Calculated properties

formula & symmetry & system & method & remark & result \\
\hline
HgCuAgGeS$_4$ & I$\bar{4}$, no. 82 & P-on-S substitution, substituted fraction x = 1/16 & HSE06 & - & computed widest DOS gap near the Fermi level E$_F$ 0.725 eV; computed gap between the highest occupied and lowest unoccupied levels 0.000 eV \\
Cd4TeSe2S & Pm & - & HSE06 & doubtful: it includes the strain energy of another functional's geometry & formation energy referenced to the P3m1 phases of Cd$_2$SeS and Cd$_2$TeSe 3.310 meV/atom \\
RbCO2 & Pbam & (010) surface, 16.9 Å film & TASK & - & computed band gap E$_g$ 0.00 eV \\
Cd2Hg2SSe3 & P3m1 & (11-20) surface, 10.7 Å film & PBEsol & - & ionization potential 5.57 eV \\
Al$_2$PdCaGe & Fmm2, no. 42 & - & PBEsol & - & bulk modulus K 87 GPa \\
Zr$_3$S$_2$Se$_4$ & P3m1, no. 156 & Sb-on-Se substitution (site 4 of 4), substituted fraction x = 1/16 & r²SCAN+rVV10 & - & substitutional energy 2.70 eV \\
FeY$_6$Te$_2$ & P$\bar{6}$2m, no. 189 & Se-on-Te substitution, substituted fraction x = 1/6 & r2SCAN & - & a 8.296 Å; c-axis length 4.071 Å; average bond length at the dopant site (9 nearest neighbors) 3.202 Å; relative change in volume per atom -1.362 % \\
Ag$_3$Pd$_2$Pt & P$\bar{3}$m1, no. 164 & - & EAM (force field) & - & C$_{44}$ 38.24 GPa; Poisson's ratio (Hill) 0.367 \\
Rh$_4$Sc$_4$Y$_5$ & I4/m, no. 87 & (101) facet, film thickness 11.8 Å & HSE06 & doubtful: it includes the strain energy of another functional's geometry & E$_{surf}$ 1.08 J/m² \\
Ge$_3$Sn$_2$Pb$_3$ & Fmm2, no. 42 & - & OFR2 & - & computed band gap E$_g$ 0.00 eV \\
Cu$_4$Au & I4/m, no. 87 & (110) facet, film thickness 4.1 Å & r2SCAN & - & electronic density of states near the Fermi level (within about 0.2 eV) 0.265 states/eV per atom \\
Cu4ZnCdSn2S8 & C2 & - & HSE06 & - & computed band gap E$_g$ 1.37 eV \\
Ba2SrAg & R3m & neutral Sr vacancy, 28-atom cell, from the pure elements & HSE06 & doubtful: it includes the strain energy of another functional's geometry & formation enthalpy 0.69 eV \\
BeNa$_2$GeSe$_4$ & I$\bar{4}$, no. 82 & neutral Se-on-Na antisite (site 2 of 2), supercell of 32 atoms & r²SCAN+rVV10 & doubtful & total spin magnetic moment of the cell 1 μB; maximum spin magnetic moment on a single atom 0.411 μB \\
Ti4FeNi & P4/mmm & (110) surface, 8.4 Å film & PBEsol & - & electron work function 4.13 eV \\
GaCo$_2$AgF$_8$ & Cmmm, no. 65 & neutral Co-site vacancy, supercell of 24 atoms & mTASK & not the ground state; doubtful & computed widest DOS gap near the Fermi level E$_F$ 0.766 eV \\